Q: What does r²SCAN give for the (11-21) surface of PrHgTl (P-62m)?
A: The adsorption energy of intact CH$_{4}$ (r²SCAN) is -0.24 eV.